DFT results

formula & symmetry & method & vibrational free energy (50 K) [meV/atom] & vibrational free energy (100 K) [meV/atom] & vibrational free energy (200 K) [meV/atom] & vibrational free energy (298 K) [meV/atom] & vibrational free energy (600 K) [meV/atom] & vibrational free energy (1000 K) [meV/atom] \\
\hline
α-MnTe & P63/mmc & r2SCAN+rVV10 & 20 & 13 & -13 & -52 & -215 & -490 \\
Eu$_2$SiO$_3$Cl$_2$ & No. 87 & DFT-r2SCAN & 58 & 54 & 38 & 13 & -101 & -307 \\
Sr(NO$_3$)$_2$ & No. 205 & DFT-r2SCAN & 101 & 98 & 86 & 67 & -20 & -185 \\
Pd5AgP & P4/mmm & DFT-r2SCAN & 28 & 24 & 3 & -29 & -170 & -417 \\
Na$_2$MnTe$_2$ & No. 72 & r2SCAN+rVV10 & 21 & 14 & -13 & -51 & -213 & -488 \\
C15 Laves phase BaPd$_2$ & No. 227 & DFT-r2SCAN & 18 & 10 & -19 & -59 & -229 & -515 \\
BiAlTeO$_6$ & No. 149 & DFT-r2SCAN & 73 & 72 & 63 & 48 & -33 & -195 \\
La$_3$NiPd$_2$Sn$_3$ & No. 189 & DFT-r2SCAN & 19 & 13 & -15 & -54 & -218 & -496 \\
o-MoRuP & - & DFT-r2SCAN & 44 & 43 & 31 & 9 & -98 & -297 \\
KIn(SeO$_3$)$_2$ & No. 62 & DFT-r2SCAN & 62 & 59 & 46 & 26 & -75 & -264 \\
CuAl & No. 51 & DFT-r2SCAN & 39 & 36 & 22 & -3 & -120 & -335 \\
Bi$_2$Ta$_3$S$_6$ & No. 193 & DFT-r2SCAN & 40 & 36 & 19 & -8 & -131 & -353 \\
AgAlSiTe4 & I-4 & r2SCAN+rVV10 & 28 & 21 & -4 & -40 & -193 & -456 \\
CuMgRhF6 & P42nm & DFT-r2SCAN & 50 & 48 & 36 & 16 & -87 & -280 \\
Ca$_3$Zr$_2$SnN$_6$ & No. 12 & DFT-r2SCAN & 60 & 59 & 51 & 35 & -53 & -225 \\
Zr$_6$Co$_7$Al$_{16}$ & No. 225 & DFT-r2SCAN & 46 & 44 & 33 & 12 & -92 & -288 \\
SrBe$_2$N$_2$ & No. 140 & DFT-r2SCAN & 95 & 93 & 87 & 74 & 6 & -136 \\
Mo6Co7 & R-3m & DFT-r2SCAN & 34 & 32 & 16 & -11 & -134 & -357 \\
B2 NiGa & No. 221 & DFT-r2SCAN & 29 & 25 & 6 & -25 & -162 & -403 \\
K$_3$GdAs$_2$S$_8$ & No. 15 & r2SCAN+rVV10 & 34 & 29 & 8 & -23 & -160 & -401 \\
Fr3V2Br9 & P63/mmc & r2SCAN+U+rVV10 & 18 & 9 & -24 & -68 & -247 & -544 \\
Sc$_6$TeO$_{12}$ & No. 148 & DFT-r2SCAN & 72 & 71 & 65 & 51 & -24 & -180 \\
In$_2$GeTe & No. 122 & r2SCAN+rVV10 & 21 & 14 & -14 & -53 & -218 & -497 \\
AsO2 & P-1 & r2SCAN+rVV10 & 76 & 75 & 66 & 50 & -31 & -192 \\
SrCd$_2$P$_2$ & No. 164 & DFT-r2SCAN & 28 & 23 & 2 & -31 & -175 & -425 \\
CaMnO$_3$ & No. 148 & r2SCAN+U & 70 & 69 & 63 & 49 & -29 & -187 \\
NaV(SO4)2 & C2/m & r2SCAN+U & 92 & 90 & 81 & 66 & -11 & -165 \\
CaCu3Ga2Sb2O12 & Pn-3 & DFT-r2SCAN & 68 & 67 & 59 & 44 & -38 & -202 \\
BaNiP$_2$O$_7$ & No. 2 & r2SCAN+U & 88 & 86 & 77 & 61 & -18 & -176 \\
6H-Ru2HoBa3O9 & - & DFT-r2SCAN & 54 & 52 & 38 & 17 & -88 & -284 \\
D024 HfPd3 & P63/mmc & DFT-r2SCAN & 25 & 21 & 0.0 & -33 & -177 & -428 \\
6H-RbZnF$_3$ & - & DFT-r2SCAN & 38 & 35 & 19 & -8 & -130 & -351 \\